Computed values

substitutional Si on the Ni site in amorphous Ni₅₀Ta₅₀ (mean across local environments, one per site) was studied in PBEsol on r2SCAN geometries (remark: the same calculation in r2SCAN missed its lab check; a learned potential made the glass; only 2 sites gave a value; sites were chosen for an easy hop of the host's atom), where its activation energy offset from nickel self-diffusion by vacancy hopping (migration energy difference minus vacancy binding energy) equals 0.00 eV.